Computed values

1. clean (110)-oriented RuAl surface, surface Ru atom (bonded to H, 6 Al and 4 Ru, and to 2 C of the adsorbate; 0.2 Å above the adsorbate-free surface's top heavy atom) beside intact adsorbed acetylacetone (enol), adsorbate coverage of 1.00 per nm²: PBEsol ΔSCF on r2SCAN+rVV10 geometries (remark: its lab check passed, but had no case like this) Ru 3d5/2 relative binding energy (substrate line set to zero) 0.24 eV